Computed values

Within DFT-PBEsol, RhScSi (P-62m) is found to have a bulk modulus K of 166 GPa.
Ag2In2SeTe3 (C2) was studied in HSEsol, where its bulk modulus K equals 48 GPa.
Within DFT-PBEsol, Ba2CaSnTe4 (P2/m) is found to have a bulk modulus K of 37 GPa.
Within DFT-PBEsol, K2Li2Te4Zr (C222) is found to have a bulk modulus K of 14 GPa.
Ag2MgS4Sn (P-42m) was studied in DFT-PBEsol, where its bulk modulus K equals 61 GPa.
CuRu2W (Fm-3m) was studied in PET-OMat-S (machine-learned potential), where its bulk modulus K equals 250 GPa.
GaIn3S2Se2 (R3m) was studied in HSE06+D3(BJ), where its bulk modulus K equals 35 GPa.
Within DFT-PBEsol, AlAs3GaIn (Imm2) is found to have a bulk modulus K of 65 GPa.